DFT results

formula & space group & method & result \\
\hline
Ge2Si3C3Sn2 & R3m & PET-OMAD-S (machine-learned potential) & volume 16.6 Å³ per atom \\
TaNbAl$_{6}$ & C2/m, No. 12 & SevenNet-0 (machine-learned potential) & lowest zone-center optical phonon frequency (negative if imaginary) 82.23 cm^-1 \\
Ge$_{4}$S$_{5}$Se$_{3}$ & Cm, No. 8 & SCAN & DOS near E$_{F}$ (about ±0.4 eV) 0.169 states/eV per atom \\
FeCoNi & P3m1, No. 156 & PET-OMat-S (machine-learned potential) & volume 11.1 Å³ per atom \\